Simulation summary

1. a proton bound to O at the 180° domain wall on (100) in tetragonal PbTiO3, with a and b clamped to SrTiO3, charge +1, defect at (0, 0.5, 0.5) of the non-polar parent's cell, one defect per 65 Å² of wall, wall moving held flat: r²SCAN on r²SCAN+rVV10 geometries (remark: not checked against measurements) barrier to domain-wall motion in the defect-free reference, same wall area 0.331 eV
2. missing O atom at the 180° domain boundary on (11$\bar{2}$0) in wurtzite-phase ZnO, the armchair inversion boundary, charge +2, one defect per 116 Å² of wall, wall moving held flat: HSE06 on r²SCAN+rVV10 geometries (remark: not checked against measurements) barrier to domain-wall motion in the defect-free reference, same wall area 0.965 eV
3. a proton bound to O at the 180° domain wall on (100) in polar orthorhombic (Pca21) Hf0.5Zr0.5O2, with the tetragonal pattern reversed and the polar layers in register, cations ordered in planes that alternate along c, charge +1, defect at (0.25, 0.75, 0.25) of the non-polar parent's cell, 3-fold O site, one defect per 51 Å² of wall, wall moving with oxygen crossing the cation plane: LDA on r²SCAN+rVV10 geometries (remark: not checked against measurements) barrier to domain-wall motion in the defect-free reference, same wall area 0.138 eV
4. Y_Zr–V_O complex at the 180° (010) domain wall in orthorhombic Pca2_1 ZrO$_{2}$, with the tetragonal pattern kept and the polar layers in register, charge +1, defect at (0, 0, 0) and (0.25, -0.25, 0.25) of the non-polar parent's cell, 3-fold O site, one defect per 54 Å² of wall, wall moving with oxygen staying in its cation tetrahedron: LDA on r²SCAN+rVV10 geometries (remark: not checked against measurements) barrier to domain-wall motion in the defect-free reference, same wall area 0.174 eV
5. La-doped 180° (010) domain wall (La on the Hf site) in the polar orthorhombic Pca2_1 phase of HfO$_{2}$, with the tetragonal pattern kept and the polar layers in register, charge -1, defect at (0, 0, 0) of the non-polar parent's cell, one defect per 106 Å² of wall, wall moving with oxygen staying in its cation tetrahedron: r²SCAN+rVV10 (remark: not checked against measurements) barrier to domain-wall motion in the defect-free reference, same wall area 0.523 eV
6. a vacancy of N at the 180° domain wall on (10-10) in wurtzite GaN, the zigzag inversion boundary IDB*, charge +1, one defect per 99 Å² of wall, wall moving held flat: LDA on r²SCAN+rVV10 geometries (remark: not checked against measurements) barrier to domain-wall motion in the defect-free reference, same wall area 3.459 eV
7. Al in place of Hf paired with a vacancy of O at the 180° domain wall on (100) in polar orthorhombic (Pca21) HfO2, with the tetragonal pattern kept and the polar layers in register, charge +1, defect at (0, 0, 0) and (0.25, -0.25, 0.25) of the non-polar parent's cell, 3-fold O site, one defect per 51 Å² of wall, wall moving with oxygen staying in its cation tetrahedron: PBEsol on r²SCAN+rVV10 geometries (remark: not checked against measurements; depends on the cell's width) barrier to domain-wall motion in the defect-free reference, same wall area 0.321 eV
8. La in place of Hf paired with a vacancy of O at the 180° domain wall on (100) in polar orthorhombic (Pca21) Hf0.5Zr0.5O2, with the tetragonal pattern reversed and the polar layers in register, cations ordered in planes that alternate along c, charge +1, defect at (0, 0, 0) and (-0.25, -0.25, -0.25) of the non-polar parent's cell, 3-fold O site, one defect per 51 Å² of wall, wall moving with oxygen crossing the cation plane: r²SCAN+rVV10 (remark: not checked against measurements) barrier to domain-wall motion in the defect-free reference, same wall area 0.112 eV
9. La in place of Zr at the 180° domain wall on (100) in polar orthorhombic (Pca21) ZrO2, with the tetragonal pattern kept and the polar layers in register, charge -1, defect at (0, 0, 0) of the non-polar parent's cell, one defect per 51 Å² of wall, wall moving with oxygen staying in its cation tetrahedron: r²SCAN on r²SCAN+rVV10 geometries (remark: not checked against measurements; depends on the cell's width) barrier to domain-wall motion in the defect-free reference, same wall area 0.182 eV
10. Al_Hf–V_O complex at the 180° (010) domain wall in orthorhombic Pca2_1 Hf$_{0.5}$Zr$_{0.5}$O$_{2}$, with the tetragonal pattern kept and the polar layers in register, cations ordered in planes that alternate along c, charge +1, defect at (0, 0, 0) and (-0.25, -0.25, -0.25) of the non-polar parent's cell, 3-fold O site, one defect per 53 Å² of wall, wall moving with oxygen staying in its cation tetrahedron: r²SCAN+rVV10 (remark: not checked against measurements) barrier to domain-wall motion in the defect-free reference, same wall area 0.141 eV
11. Mn in place of Al at the 180° domain wall on (10-10) in wurtzite AlN, the zigzag inversion boundary IDB*, charge -1, one defect per 93 Å² of wall, wall moving held flat: r²SCAN on r²SCAN+rVV10 geometries (remark: not checked against measurements) barrier to domain-wall motion in the defect-free reference, same wall area 3.110 eV
12. Hf-site Si at the (011) head-to-tail 90° domain boundary in ferroelectric Pca21 HfO$_{2}$, a twin that exchanges b and c, by the operation (a,c,b), charge 0, defect at (0.5, 0.5, 0) of the non-polar parent's cell, one defect per 74 Å² of wall, wall moving with oxygen staying in its cation tetrahedron: r²SCAN+rVV10 (remark: not checked against measurements) barrier to domain-wall motion in the defect-free reference, same wall area 0.069 eV
13. Y in place of Hf at the 180° domain wall on (010) in polar orthorhombic (Pca21) Hf0.5Zr0.5O2, with the tetragonal pattern reversed and the polar layers in register, which is locally Pbca, cations ordered in planes that alternate along c, charge -1, defect at (0, 0, 0) of the non-polar parent's cell, one defect per 53 Å² of wall, wall moving with oxygen crossing the cation plane: LDA on r²SCAN+rVV10 geometries (remark: not checked against measurements) barrier to domain-wall motion in the defect-free reference, same wall area 0.766 eV
14. polar orthorhombic Pca2₁ HfO$_{2}$ with an O vacancy at the 180° domain wall on (010), with the tetragonal pattern reversed and the polar layers in register, which is locally Pbca, charge +2, defect at (0.25, 0.25, 0.25) of the non-polar parent's cell, 4-fold O site, one defect per 53 Å² of wall, wall moving with oxygen staying in its cation tetrahedron: HSE06 on r²SCAN+rVV10 geometries (remark: not checked against measurements) barrier to domain-wall motion in the defect-free reference, same wall area 1.934 eV
15. a vacancy of O at the 180° domain wall on (100) in polar orthorhombic (Pca21) Hf0.5Zr0.5O2, with the tetragonal pattern kept and the polar layers in register, cations ordered in planes that alternate along c, charge +2, defect at (0.25, 0.75, 0.25) of the non-polar parent's cell, 3-fold O site, one defect per 51 Å² of wall, wall moving with oxygen staying in its cation tetrahedron: r²SCAN on r²SCAN+rVV10 geometries (remark: not checked against measurements; depends on the cell's width) barrier to domain-wall motion in the defect-free reference, same wall area 0.292 eV
16. B in place of Al at the 180° domain wall on (10-10) in wurtzite AlN, the zigzag inversion boundary IDB*, at +4% biaxial strain across the polar axis, charge 0, one defect per 94 Å² of wall, wall moving held flat: HSE06 on r²SCAN+rVV10 geometries (remark: not checked against measurements) barrier to domain-wall motion in the defect-free reference, same wall area 1.975 eV
17. Nb-site W at the (11$\bar{2}$0) 180° domain boundary in R3c LiNbO$_{3}$, the Y wall, charge +1, defect at (0.5, 0.5, 0.5) of the non-polar parent's rhombohedral cell, one defect per 82 Å² of wall: LDA on r²SCAN+rVV10 geometries (remark: not checked against measurements) barrier to domain-wall motion in the defect-free reference, same wall area 0.141 eV
18. Zn in place of Al at the 180° domain wall on (10-10) in wurtzite AlN, the zigzag inversion boundary IDB*, charge -1, one defect per 93 Å² of wall, wall moving held flat: LDA on r²SCAN+rVV10 geometries (remark: not checked against measurements) barrier to domain-wall motion in the defect-free reference, same wall area 2.976 eV
19. missing N atom at the 180° domain boundary on (10$\bar{1}$0) in wurtzite-phase AlN, the zigzag inversion boundary IDB*, at -2% biaxial strain across the polar axis, charge +1, one defect per 92 Å² of wall, wall moving held flat: r²SCAN+rVV10 (remark: not checked against measurements) barrier to domain-wall motion in the defect-free reference, same wall area 3.814 eV
20. wurtzite AlN with Mg replacing Al at the 180° domain wall on (10$\bar{1}$0), the zigzag inversion boundary IDB*, at +2% biaxial strain across the polar axis, charge -1, one defect per 93 Å² of wall, wall moving held flat: HSE06 on r²SCAN+rVV10 geometries (remark: not checked against measurements) barrier to domain-wall motion in the defect-free reference, same wall area 2.491 eV
21. N-doped 180° (100) domain wall (N on the O site) in the polar orthorhombic Pca2_1 phase of Hf$_{0.5}$Zr$_{0.5}$O$_{2}$, with the tetragonal pattern reversed and the polar layers in register, cations ordered in planes that alternate along c, charge -1, defect at (0.25, 0.25, 0.25) of the non-polar parent's cell, 4-fold O site, one defect per 51 Å² of wall, wall moving with oxygen crossing the cation plane: r²SCAN+rVV10 (remark: not checked against measurements) barrier to domain-wall motion in the defect-free reference, same wall area 0.112 eV
22. N in place of O at the 180° domain wall on (010) in polar orthorhombic (Pca21) HfO2, with the tetragonal pattern kept and the polar layers in register, charge -1, defect at (0.25, 0.25, 0.25) of the non-polar parent's cell, 4-fold O site, one defect per 53 Å² of wall, wall moving with oxygen staying in its cation tetrahedron: PBEsol on r²SCAN+rVV10 geometries (remark: not checked against measurements) barrier to domain-wall motion in the defect-free reference, same wall area 0.234 eV
23. Hf-site Y at the (011) head-to-tail 90° domain boundary in ferroelectric Pca21 HfO$_{2}$, a twin that exchanges b and c, by the operation (a,c,b), charge -1, defect at (0, 0, 0) of the non-polar parent's cell, one defect per 74 Å² of wall, wall moving with oxygen staying in its cation tetrahedron: r²SCAN on r²SCAN+rVV10 geometries (remark: not checked against measurements) barrier to domain-wall motion in the defect-free reference, same wall area 0.064 eV
24. N-site O impurity paired with one Ga vacancy at the (10$\bar{1}$0) wall between 180° domains in wurtzite GaN, the zigzag inversion boundary IDB*, charge -2, defect at (0.333, 0.667, 0) and (-0.333, 0.333, 0) of the non-polar parent's cell, one defect per 99 Å² of wall, wall moving held flat: HSE06 on r²SCAN+rVV10 geometries (remark: not checked against measurements) barrier to domain-wall motion in the defect-free reference, same wall area 3.425 eV
25. O in place of N at the 180° domain wall on (10-10) in wurtzite AlN, the zigzag inversion boundary IDB*, charge +1, one defect per 185 Å² of wall, wall moving held flat: PBEsol on r²SCAN+rVV10 geometries (remark: not checked against measurements) barrier to domain-wall motion in the defect-free reference, same wall area 5.594 eV
26. Gd in place of Hf at the 180° domain wall on (010) in polar orthorhombic (Pca21) Hf0.5Zr0.5O2, with the tetragonal pattern kept and the polar layers in register, cations ordered in planes that alternate along c, charge -1, defect at (0, 0, 0) of the non-polar parent's cell, one defect per 53 Å² of wall, wall moving with oxygen staying in its cation tetrahedron: LDA on r²SCAN+rVV10 geometries (remark: not checked against measurements) barrier to domain-wall motion in the defect-free reference, same wall area 0.080 eV
27. Sc-doped 180° (100) domain wall (Sc on the Hf site) in the polar orthorhombic Pca2_1 phase of HfO$_{2}$, with the tetragonal pattern reversed and the polar layers in register, charge -1, defect at (0, 0, 0) of the non-polar parent's cell, one defect per 51 Å² of wall, wall moving with oxygen crossing the cation plane: r²SCAN+rVV10 (remark: not checked against measurements) barrier to domain-wall motion in the defect-free reference, same wall area 0.097 eV
28. Mg in place of Li at the 180° domain wall on (11-20) in R3c LiNbO3, the Y wall, charge +1, defect at (0.25, 0.25, 0.25) of the non-polar parent's rhombohedral cell, one defect per 82 Å² of wall: r²SCAN on r²SCAN+rVV10 geometries (remark: not checked against measurements) barrier to domain-wall motion in the defect-free reference, same wall area 0.214 eV
29. O-site N at the (11$\bar{2}$0) 180° domain boundary in R3c LiNbO$_{3}$, the Y wall, charge -1, defect at (0.875, 0.25, 0.625) of the non-polar parent's rhombohedral cell, one defect per 82 Å² of wall: r²SCAN+rVV10 (remark: not checked against measurements) barrier to domain-wall motion in the defect-free reference, same wall area 0.212 eV
30. Sn in place of Nb at the 180° domain wall on (11-20) in R3c LiNbO3, the Y wall, charge -1, defect at (0.5, 0.5, 0.5) of the non-polar parent's rhombohedral cell, one defect per 82 Å² of wall: LDA on r²SCAN+rVV10 geometries (remark: not checked against measurements) barrier to domain-wall motion in the defect-free reference, same wall area 0.141 eV
31. Li-site Ca at the (11$\bar{2}$0) 180° domain boundary in R3c LiNbO$_{3}$, the Y wall, charge +1, defect at (0.25, 0.25, 0.25) of the non-polar parent's rhombohedral cell, one defect per 82 Å² of wall: LDA on r²SCAN+rVV10 geometries (remark: not checked against measurements) barrier to domain-wall motion in the defect-free reference, same wall area 0.141 eV
32. O vacancy at the 180° domain wall on (100) in tetragonal BaTiO$_{3}$, with a and b clamped to SrTiO3, charge +2, defect at (0, 0.5, 0.5) of the non-polar parent's cell, one defect per 65 Å² of wall, wall moving held flat: r²SCAN on r²SCAN+rVV10 geometries (remark: not checked against measurements) barrier to domain-wall motion in the defect-free reference, same wall area 0.312 eV